Simulation summary

Ba3SnN (Pm-3m) by LAK => electronic density of states near the Fermi level (within about 0.2 eV) 1.483 states/eV per atom